First-principles data

## gas-phase reaction LaCp2(nPr) → LaCp2 + nPr
a collision-limit estimate on ωB97M-V//PBE0-D3(BJ) results
remark: not checked against measurements
log10 of an upper bound on the high-pressure rate constant in s⁻¹ (200 °C): -9.6
log10 of an upper bound on the high-pressure rate constant in s⁻¹ (300 °C): -4.4
log10 of an upper bound on the high-pressure rate constant in s⁻¹ (400 °C): -0.7

## the gas-phase reaction FeCp2 → FeCp + Cp
a collision-limit estimate on r2SCAN-D4//PBE0-D3(BJ) results
remark: not checked against measurements; a ground state's spin is unsure
log10 of an upper bound on the high-pressure rate constant in s⁻¹ (200 °C): -26.7

## gas-phase reaction Ni(PF3)4 → Ni(PF3)3 + PF3
a collision-limit estimate on ωB97M-V//PBE0-D3(BJ) results
remark: not checked against measurements
log10 of an upper bound on the high-pressure rate constant in s⁻¹ (200 °C): 4.9
log10 of an upper bound on the high-pressure rate constant in s⁻¹ (300 °C): 7.6
log10 of an upper bound on the high-pressure rate constant in s⁻¹ (400 °C): 9.5

## gas-phase reaction MnCp(CO)2(NCMe) → MnCp(CO)(NCMe) + CO, NCMe: acetonitrile
a collision-limit estimate on ωB97M(2)//PBE0-D3(BJ) results
remark: not checked against measurements; far from the other functionals
log10 of an upper bound on the high-pressure rate constant in s⁻¹ (200 °C): -10.1
log10 of an upper bound on the high-pressure rate constant in s⁻¹ (400 °C): -1.4

## the gas-phase reaction Y(OMe)3 → Y(OMe)2 + OMe
a collision-limit estimate on ωB97M-V//PBE0-D3(BJ) results
remark: not checked against measurements
log10 of an upper bound on the high-pressure rate constant in s⁻¹ (200 °C): -32.6
log10 of an upper bound on the high-pressure rate constant in s⁻¹ (300 °C): -23.6
log10 of an upper bound on the high-pressure rate constant in s⁻¹ (400 °C): -17.4

## gas-phase reaction Mg(Me-amd)2 → Mg(Me-amd) + Me-amd, Me-amd: N,N'-dimethylacetamidinato
a collision-limit estimate on PBE0-D3(BJ) results
remark: not checked against measurements
log10 of an upper bound on the high-pressure rate constant in s⁻¹ (200 °C): -24.6
log10 of an upper bound on the high-pressure rate constant in s⁻¹ (300 °C): -16.7
log10 of an upper bound on the high-pressure rate constant in s⁻¹ (400 °C): -11.1

## gas-phase reaction CuCp(NH3) → CuCp + NH3
a collision-limit estimate on ωB97M(2)//PBE0-D3(BJ) results
remark: not checked against measurements
log10 of an upper bound on the high-pressure rate constant in s⁻¹ (200 °C): -1.1
log10 of an upper bound on the high-pressure rate constant in s⁻¹ (300 °C): 2.0
log10 of an upper bound on the high-pressure rate constant in s⁻¹ (400 °C): 4.2

## gas-phase reaction Cr(CO)5(CNMe) → Cr(CO)4(CNMe) + CO, CNMe: methyl isocyanide
a collision-limit estimate on CCSD(T)//PBE0-D3(BJ) results
remark: not checked against measurements; the program warned about an electronic state
log10 of an upper bound on the high-pressure rate constant in s⁻¹ (200 °C): -0.4
log10 of an upper bound on the high-pressure rate constant in s⁻¹ (300 °C): 2.9
log10 of an upper bound on the high-pressure rate constant in s⁻¹ (400 °C): 5.2

## gas-phase reaction Mn(SiH3)(CO)5 → Mn(SiH3)(CO)4 + CO
a collision-limit estimate on ωB97M-V//PBE0-D3(BJ) results
remark: not checked against measurements
log10 of an upper bound on the high-pressure rate constant in s⁻¹ (200 °C): -0.4
log10 of an upper bound on the high-pressure rate constant in s⁻¹ (300 °C): 2.9
log10 of an upper bound on the high-pressure rate constant in s⁻¹ (400 °C): 5.2

## gas-phase reaction Zr(iBu)(OMe)3 → Zr(OMe)3 + iBu
a collision-limit estimate on PBE0-D3(BJ) results
remark: not checked against measurements
log10 of an upper bound on the high-pressure rate constant in s⁻¹ (400 °C): -1.0

## gas-phase reaction [Lu(OMe)3]2 → 2 Lu(OMe)3
a collision-limit estimate on PBE0-D3(BJ) results
remark: not checked against measurements
log10 of an upper bound on the high-pressure rate constant in s⁻¹ (200 °C): -10.8
log10 of an upper bound on the high-pressure rate constant in s⁻¹ (300 °C): -5.5
log10 of an upper bound on the high-pressure rate constant in s⁻¹ (400 °C): -1.8

## gas-phase reaction Mo(CO)5(PF3) → Mo(CO)5 + PF3
a collision-limit estimate on ωB97M-V//PBE0-D3(BJ) results
remark: not checked against measurements
log10 of an upper bound on the high-pressure rate constant in s⁻¹ (200 °C): 1.6
log10 of an upper bound on the high-pressure rate constant in s⁻¹ (300 °C): 4.6
log10 of an upper bound on the high-pressure rate constant in s⁻¹ (400 °C): 6.7